First-principles data

Calculations on LiAlSn2O6 (R3) with N12 yield an electron band mass of 0.35 m0.
With DFT-r2SCAN, we obtain for Br₄ClIn₃Na₂ (C2/m) (remark: doubtful) an electron band mass of 0.45 m0.
With DFT-PBEsol, we obtain for AuKPRb (Ama2) an electron band mass of 0.32 m0.
With DFT-r2SCAN, we obtain for Rb2AuBr (Fm-3m) an electron band mass of 0.51 m0.
With DFT-PBEsol, we obtain for Ba₂Br₂CN₂ (C2/m) an electron band mass of 0.42 m0.
With DFT (LDA), we obtain for B₃Ga₄P₇ (R3m) an electron band mass of 0.31 m0.
With DFT-PBEsol, we obtain for As₂Ba₄BrH (R3̄m) an electron band mass of 0.56 m0.
Calculations on Mg2Sn2Se3Te (Cm) with DFT-r2SCAN yield an electron band mass of 0.28 m0.
With MS-PBEl, we obtain for BeHg₂S₄Zn (P3m1) an electron band mass of 0.13 m0.
Calculations on AlAuLiY (F4̄3m) with MS-B86bl (remark: doubtful: the gap is so narrow that the bands may be inverted) yield an electron band mass of 0.51 m0.
With PBEsol+D3(BJ), we obtain for ClHK₂O (P2₁/m) an electron band mass of 0.46 m0.
With optB86b-vdW, we obtain for LaO₈V₂Y (I4̄) an electron band mass of 2.13 m0.
Calculations on Ca₂SrTe₃ (P3̄m1) with DFT-HSE06 yield an electron band mass of 0.34 m0.
Calculations on AgAlCCl₄O (P1̄) with DFT (LDA) (remark: doubtful) yield an electron band mass of 5.31 m0.
With DFT-r2SCAN, we obtain for MgCdI2 (P63/mmc) an electron band mass of 0.36 m0.
With OFR2, we obtain for CaAg2Se2 (P-3m1) an electron band mass of 0.12 m0.
With DFT-PBEsol, we obtain for YIn2GaN4 (P-42m) an electron band mass of 0.15 m0.
Calculations on Al₂GeMgO₆ (R3) with DFT-r2SCAN yield an electron band mass of 0.42 m0.
Calculations on Cl₄In₂RbTl (P2/m) with DFT-PBEsol (remark: doubtful) yield an electron band mass of 0.38 m0.
With r2SCAN+D3(BJ), we obtain for BrGaI (C2/m) an electron band mass of 0.38 m0.
Calculations on AsSe3S2F (P1) with rVV10 yield an electron band mass of 0.60 m0.
Calculations on ordered Mg₀.₅Cd₀.₅O (Pmmn) with DFT (LDA) yield an electron band mass of 0.22 m0.
With DFT-PBEsol, we obtain for MgP₄Si₂Zn (Cm) an electron band mass of 0.37 m0.
With r2SCAN+D3(BJ), we obtain for Bi₄Cl₃ISe₄ (Cm) an electron band mass of 0.35 m0.
With DFT-r2SCAN, we obtain for KIBr2 (R-3m) an electron band mass of 0.90 m0.
With DFT-PBEsol, we obtain for O₄Sn₂Ti (P3̄m1) (remark: doubtful) an electron band mass of 0.83 m0.
With DFT (LDA), we obtain for MgGa2GeN4 (I-42m) an electron band mass of 0.21 m0.
Calculations on AlN₄Sc₂Y (P4mm) with DFT-r2SCAN yield an electron band mass of 0.27 m0.
Calculations on ZnAlAsS (R3m) with DFT-r2SCAN yield an electron band mass of 0.20 m0.
Calculations on AsBrSe (R3m) with r2SCAN+D3(BJ) yield an electron band mass of 0.38 m0.
With DFT-r2SCAN, we obtain for SnSi4C5 (I-4) (remark: doubtful) an electron band mass of 0.31 m0.
With DFT-PBEsol, we obtain for AlAsO₄ (F4̄3m) an electron band mass of 0.51 m0.